Computed values

Formula	Space group	Case	Functional	Remark	Magnetic moment [μB/atom]
Co6IrGe4	P3m1	-	HSE12	doubtful: the cell isn't fully relaxed	0.9
HfTaV2O6	R3	-	r2SCAN	-	0.1
Co5O8	F-43m	-	r2SCAN	-	0.4
HfVO4	C2/m	under biaxial strain of +1.6% in the (001) plane	r2SCAN	-	0.2